## In2AlN3 in P3m1, biaxial ε_∥ = +1%, (10-10) plane
WC results
calculated energy gap: 0.2 eV

## Fe3Co2Pt in P4/mmm
DFT (PBE) results
calculated energy gap: 0.0 eV